Task: estimate the ωB97X-D3(BJ) result for an intermediate of the gas-phase ligand exchange Cu(acac)2 + SiCl4 → Cu(acac)Cl + SiCl3OC(CH3)(CHC(CH3)(O)) (doublet, with both the old and the new bonds; acac: acetylacetonate).
Answer: S − S(separated reactants) at 298 K and 1 bar -167.9 J/(mol K), Hirshfeld fragment charge (first reactant) 0.32 e and net spin population on the first reactant fragment 0.92